{"formula": "MnPt2Al4", "sg": "R-3m, No. 166", "xc": "DFT-r2SCAN", "density [g/cm³]": 8.53, "energy above competing phases [meV/atom]": -19, "cohesive energy [eV/atom]": 5.02, "states at Fermi level [per eV per atom]": 0.24}
{"formula": "NZP-type RbZr2(AsO4)3", "xc": "DFT-r2SCAN", "density [g/cm³]": 3.83, "energy above competing phases [meV/atom]": -40, "cohesive energy [eV/atom]": 5.33}
{"formula": "YNiIn", "sg": "P-62m, No. 189", "xc": "DFT-r2SCAN", "density [g/cm³]": 7.26, "energy above competing phases [meV/atom]": 3, "cohesive energy [eV/atom]": 4.27, "states at Fermi level [per eV per atom]": 0.88}
{"formula": "Cu3InSb2", "sg": "Cmcm, No. 63", "xc": "r2SCAN+rVV10", "density [g/cm³]": 8.15, "energy above competing phases [meV/atom]": 59, "cohesive energy [eV/atom]": 3.45, "states at Fermi level [per eV per atom]": 0.29}
{"formula": "Ti3V2Ge3", "sg": "P63/mcm", "xc": "DFT-r2SCAN", "density [g/cm³]": 6.35, "energy above competing phases [meV/atom]": -29, "cohesive energy [eV/atom]": 5.06, "states at Fermi level [per eV per atom]": 0.43}
{"formula": "ThFe2SiC", "sg": "Cmcm, No. 63", "xc": "r2SCAN+rVV10", "density [g/cm³]": 8.64, "energy above competing phases [meV/atom]": -36, "cohesive energy [eV/atom]": 6.18, "states at Fermi level [per eV per atom]": 0.14}
{"formula": "EuO", "sg": "Fm-3m", "xc": "DFT-r2SCAN", "density [g/cm³]": 8.68, "energy above competing phases [meV/atom]": -105, "cohesive energy [eV/atom]": 5.54, "states at Fermi level [per eV per atom]": 0.47, "observed": "density 8.2 g/cm³"}
{"formula": "PrMoO4Br", "sg": "C2/m", "xc": "DFT-HSE06", "density [g/cm³]": 4.62, "energy above competing phases [meV/atom]": -17}